| crystal | system | functional | remark | log10 of the relative uptake rate on Ru(0001) versus SiO2 at 150 °C |
|---|---|---|---|---|
| clean Ru(0001) compared with amorphous SiO2 with an OH density of 4.1 nm⁻² | initial uptake of tricarbonyl(trimethylenemethane)ruthenium after the inhibitor 1,2,4-triazole (100 Pa; a full layer wherever it stays), 10 Pa precursor partial pressure | transition-state theory on rev-vdW-DF2//r2SCAN+rVV10 (no better than guessing on published processes) | this method missed its lab check on sticking probabilities; first steps on ideal surfaces, not a film's selectivity; one patch of a glass that a learned potential made; the reference surface relaxed to a lower form; the slab has a lower form; this approach missed its lab check on selectivity; uptake on Ru(0001) may be too high | -2.1 |